First-principles data

| Crystal | Space group | Functional | Remark | E_f [eV atom⁻¹] |
|---|---|---|---|---|
| Sr2IrH5 | I4mm | RPA@r2SCAN | - | -0.6 |
| Ga2In5As2Sb5 | R3m | revTPSS | doubtful: it includes the strain energy of another functional's geometry | -0.1 |
| KNa2P | Fm-3m | RPA@r2SCAN | doubtful: it includes the strain energy of another functional's geometry | -0.4 |
| ordered Zn0.75Hg0.25Te | R3m | LDA | doubtful: it includes the strain energy of another functional's geometry | -0.2 |